We ran GAM on Pb on the Bi site in orthorhombic Ba$_{5}$BiSn$_{2}$ (Fmmm, #69) (site fraction 1/4) and found that its electronic density of states near the Fermi level (within about 0.4 eV) is 0.806 states/eV per atom.

We ran HSE06+D3(BJ) on P on the S site in 2H-NbS$_{2}$ (doped with 2.78% phosphorus) (remark: doubtful: the cells may differ in a second way, such as a distortion that only some of them made, so their differences needn't come from the stated change) and found that its electronic density of states near the Fermi level (within about 0.4 eV) is 0.365 states/eV per atom.

When Ni on the Cu site (site 1 of 2) in tetragonal Cu$_{3}$MnTi$_{8}$ (P4/mmm, #123) (site fraction 1/12) is calculated with DFT (PBEsol), the electronic density of states near the Fermi level (within about 0.4 eV) is 1.002 states/eV per atom.

We ran hybrid DFT (HSE06) on AlCoNiAg (Pmmm) (remark: doubtful: it relaxed to a cell whose proportions differ from the given one's by over 8%) and found that its electronic density of states near the Fermi level (within about 0.4 eV) is 0.316 states/eV per atom, its spin polarization near the Fermi level is -4.83 % and its largest single-site spin moment (m$_{max}$) is 1.964 μB.

We ran DFT (r2SCAN) on a neutral Ir antisite on the Ti site in tetragonal Al$_{2}$CuIr$_{2}$NiTi$_{2}$ (P$\bar{4}$m2, #115) (periodic cell with 32 atoms) and found that its avg. 1NN radial relaxation around the defect (+ outward, − inward) is 0.046 Å and its greatest distance moved by any host atom is 0.152 Å.

We ran hybrid DFT (HSE06) on hexagonal Cu$_{4}$Ga$_{2}$ScZr(11$\bar{2}$0) (P$\bar{6}$m2, #187) (4.2 Å thick film) and found that its electronic density of states near the Fermi level (within about 0.2 eV) is 0.425 states/eV per atom.

We ran PET-MAD-S 1.6 (machine-learned potential) on triclinic Au$_{5}$BiS$_{4}$ (P$\bar{1}$, #2) and found that its Hill-averaged shear modulus G$_{H}$ is 8.65 GPa, its E$_{VRH}$ is 24.40 GPa, its Poisson's ratio (Voigt–Reuss–Hill average) is 0.410, its longitudinal wave velocity of the polycrystalline aggregate is 2.483 km/s, its polycrystalline transverse sound velocity is 0.968 km/s and its θ$_{D}$ from the mean sound velocity is 113.6 K.

We ran DFT (PBEsol) on HfZrCSb (P-3m1) and found that its bulk elastic modulus is 149 GPa.

We ran DFT (PBEsol) on a neutral Rh-on-Si antisite in ScRh2Si (I4/mmm) (32-atom cell, from the pure elements) and found that its formation enthalpy is 1.26 eV.

When monoclinic GeNbPt (P2$_{1}$/m, #11) is calculated with DFT (r2SCAN), the electronic density of states near the Fermi level (within about 0.4 eV) is 0.473 states/eV per atom.

When ScIn3S6 (P21/m) is calculated with HISS, the calculated max. energy gap near E$_{F}$ is 2.533 eV and the calculated highest occupied to lowest unoccupied eigenvalue gap is 2.533 eV.

When Y4P4TeSe3 (Cm) is calculated with BLYP (remark: doubtful: it includes the strain energy of another functional's geometry), the mixing enthalpy with respect to P21/m YPSe and P21/m YPTe is 21.08 meV/atom.

When Nb on the Zr site in trigonal N$_{4}$Y$_{3}$Zr$_{2}$ (P$\bar{3}$m1, #164) (site fraction 1/8) is calculated with r2SCAN+rVV10, the substitution energy E$_{sub}$ is 1.62 eV.

We ran hybrid DFT (HSE06) on the (110) surface of Co4AgAl5 (P4/mmm) (8.0 Å film) and found that its electronic density of states near the Fermi level (within about 0.2 eV) is 0.292 states/eV per atom.

We ran DFT (PBEsol) on tetragonal AsNb$_{4}$Ni(101) (P4/mcc, #124) (3.9 Å thick film) and found that its E$_{surf}$ is 2.12 J m-2.

When tetragonal Ga$_{2}$LaY(110) (P4/mmm, #123) (5.1 Å thick film) is calculated with PET-OMat-S (machine-learned potential), the E$_{surf}$ is 0.85 J m-2.